Simulation summary

Q: What does HSE06 hybrid DFT give for the (001) surface of AlPO4·2H2O [P21/c] (ending in half a plane of H over O, H, O, O, PH, AlO, O, H, O and OH, from the bulk band edges)?
A: The electron affinity χ is 1.43 eV.

Task: estimate the HSE06 hybrid DFT result for a (100)-oriented surface of Ga₄MgMnSe₈ [P4̄, tetragonal] (terminated by Se over a half layer of Se and MnGa₂, from the bulk band edges).
Answer: electron affinity χ 4.27 eV

Q: What does HSE06 hybrid DFT give for the point defect F(Te) in AgInMg₂Te₄ [I4̄2m, tetragonal] (remark: further charges may be stable)?
A: The transition level (+1/-1) above E_v is 1.27 eV and the transition level (+1/-1) below E_c is 0.79 eV.

Task: estimate the r²SCAN with HSE06 band edges result for the point defect F(O) in calcium peroxide (CaO₂) [C2/c, monoclinic] (μ_i fixed by the host's decomposition phases).
Answer: defect formation energy at mid-gap 0.22 eV

Task: estimate the r²SCAN with HSE06 band edges result for the point defect Tl(Pb) in PX-phase lead titanate.
Answer: zero-phonon line (ZPL) for electron capture at q = 0 2.55 eV, E_rel (e⁻ capture at q = 0) 1.14 eV, mean phonon energy E_ph for capture of an electron by the 0 charge state 47 meV, lower-bound estimate of the Huang–Rhys parameter S for electron trapping in charge state 0 24.2, classical electron capture barrier for charge state 0 0.44 eV and luminescence band maximum for radiative capture of an electron by the defect with charge 0 1.41 eV

Q: What does r2SCAN meta-GGA give for the (201) surface of Mg2GeS4 [Pnma] (ending in S (out of 3 S) over half a plane of Mg, MgS, 2 S (out of 3 S) and Ge, from the bulk band edges)?
A: The electron affinity χ is 3.71 eV.

Task: estimate the r2SCAN meta-GGA result for the (100) surface of α-KHF2 [I4/mcm] (ending in F over KH).
Answer: E_surf 0.28 J m-2

Task: estimate the HSE06 hybrid DFT result for a (010)-oriented surface of Ca₂MgSb₂ [Cmc2₁, orthorhombic] (terminated by Ca over Sb, from the bulk band edges).
Answer: electron affinity χ 2.56 eV

Q: What does r²SCAN with HSE06 band edges give for the point defect Hᵢ in O₁₁P₂W₂ [Pnma, orthorhombic] (remark: further charges may be stable)?
A: The N_unpaired (q = +1) is 0.00 and the N_unpaired (q = 0) is 1.

Task: estimate the r²SCAN+rVV10 result for the (001) surface of ZnInGaTeSe3 [P1] (ending in half a plane of Ga over 2 Se, from the bulk band edges).
Answer: VBM depth below vacuum 6.28 eV

Q: What does HSE06 hybrid DFT give for N on O's site next to N on O's site in alpha-quartz SiO2 [P3221] (remark: the host may rearrange around N_O–N_O(0); N_O–N_O(0) may not be converged)?
A: The pairing energy (N(O)⁰ + N(O)⁰ ⇌ (N(O)-N(O))⁰, energy released on pairing) is 1.15 eV.

Task: estimate the r²SCAN on a learned potential's paths result for La diffusion via vacancies in La₃Pd₂RhSn₃ [P6̄2m, hexagonal] (path: the easiest).
Answer: migration barrier 1.84 eV

Task: estimate the r²SCAN+rVV10 with HSE06 band edges result for the point defect Ga(Ge) in ordered GeSe₀.₇₅S₀.₂₅ [P1̄, triclinic] (2i site at (0.24, 0.87, 0.38)).
Answer: N_unpaired (q = +1) 0.00, N_unpaired (q = 0) 1 and N_unpaired (q = -1) 0.00

Q: What does r²SCAN+rVV10 with HSE06 band edges give for the point defect V(Te) in AgScSrTe₃ [Pnma, orthorhombic] (growth environment most conducive to this defect, lattice site 4c (0.4, 0.25, 0.06)) (remark: further charges may be stable)?
A: The defect formation energy at mid-gap is 2.92 eV.

Q: What does r2SCAN meta-GGA give for the (101) surface of BaNd2CoS5 [I4/mcm] (ending in half a plane of S over Nd) (remark: 4f moments left out)?
A: The site-projected magnetic moment of the outermost Co atoms is 2.28 μB.

Q: What does r2SCAN meta-GGA give for a (110)-oriented surface of strontium zirconate (SrZrO₃) [Cmcm, orthorhombic] (terminated by 2 O over O, from the bulk band edges)?
A: The VBM depth below vacuum is 6.33 eV.